Calculated properties

the second transition state in the aqueous cleavage of the Al-As bond of AlCl2(H2O)-AsH2 (a cluster model of AlAs) by water, 3 further explicit waters, in pure water, hydrolysis; at this point: Al-As breaks; B3LYP-D4/C-PCM (remark: the vibrations don't confirm a saddle); d(Al–As) for the bond to the leaving group: 3.372 angstrom; imaginary frequency magnitude: 24 1/cm